Calculated properties

Q: What does SevenNet-l3i5 (machine-learned potential) give for V2PtPdGa2 in P-6m2 (remark: not the ground state)?
A: The formation energy per atom is -0.44 eV per atom.

Task: estimate the PBEsol result for IrCo$_6$Pt in P-6m2, #187.
Answer: total magnetic moment per atom 1.32 Bohr magnetons per atom

Q: What does PBEsol give for BaAgAlF6 in P312?
A: The lowest q = 0 optical phonon frequency ν$_{opt}$ (minus sign if imaginary) is -38.39 1/cm, the lowest photon energy hν with α ≥ 10 μm⁻¹ is 6.183 eV, the reflectivity R(λ = 589 nm) is 4.487 %, the index of refraction at 589 nm is 1.538, the Im(ñ) at 589 nm is 0.000 and the index of refraction at 193 nm is 1.834.

Q: What does PBEsol give for Mn$_6$Ga$_2$C in Fm-3m, #225?
A: The formation energy per atom is -0.11 eV per atom.